{"compound": "ordered PtPdGe0.5Sn0.5", "space_group": "Pmmm, #47", "method": "WC", "N(E) within ~0.4 eV of E_F [states/eV per atom]": 0.294}
{"compound": "Ru2CoNi3Al6 intermetallic", "space_group": "Cmmm, #65", "method": "PBE", "Debye temperature from elastic wave velocities [K]": 535.0}
{"compound": "2H beta-gallium(II) selenide", "method": "PBE+D3(BJ)", "ΔH_f [eV per atom]": -0.56, "expt.": "GaSe (phase not stated): formation enthalpy = -145 kJ/mol (single crystal, 298.15 K, combustion and synthesis calorimetry)"}
{"compound": "6H-ZnS", "space_group": "P63mc", "system": "neutral S vacancy (site 1 of 3), 36-atom cell, Zn-rich", "method": "PBEsol", "formation energy E_f [eV]": 2.03}
{"compound": "HfMoN2", "space_group": "P-6m2", "system": "(11-20) surface, 5.9 Å film", "method": "r2SCAN", "N(E) within ~0.2 eV of E_F [states/eV per atom]": 0.628}
{"compound": "ordered Hf0.25Zr0.75Se2", "space_group": "P-3m1, #164", "method": "PBEsol", "remark": "doubtful: it includes the strain energy of another functional's geometry", "HfSe2–ZrSe2 mixing energy (P-3m1 endmembers as reference) [meV/atom]": 0.509}
{"compound": "defect chalcopyrite ZnGa2Te4", "space_group": "I-4", "method": "PBEsol0", "calculated band gap [eV]": 2.32, "expt.": "band gap = 1.35 eV (defect chalcopyrite, 298 K, structure assignment uncertain)"}
{"compound": "yttrium scandium aluminum nitride YScAl2N4", "space_group": "P1, #1", "method": "PBEsol", "ρ [g/cc]": 4.671, "⟨d_NN⟩ [Å]": 2.066, "lattice parameter a [Å]": 5.329, "cell parameter along the b axis [Å]": 6.168, "lattice parameter c [Å]": 6.341, "average distance d_avg from Sc to the 6 nearest atoms [Å]": 2.212}